Computed values

formula, space group, system, method, calculated energy band gap [eV]
InCdAgSe3, Cm, -, GW (G0W0 from r2SCAN), 0.57
KSr2O6I, R-3, -0.75% biaxial strain in the (11-20) plane, HSE06 hybrid DFT, 4.72
GaAuHf, F-43m, "(001) biaxial strain, ε∥ = +3%, ε⊥ = 0", PBEsol0, 1.29
HfSr2S4, I4/mmm, in the Ba2HfS4 lattice, r2SCANh, 1.69
Fe6SnGe, P4/mmm, on the lattice of Fe6AlGe, HSE06 hybrid DFT, 0.00
Hg4Se2STe, Amm2, -, DFT-LDA, 0.00
AlRuTa2, Immm, -, HSE06 hybrid DFT, 0.00
Y3AsSe2, C2/m, -, DFT (PBEsol), 0.00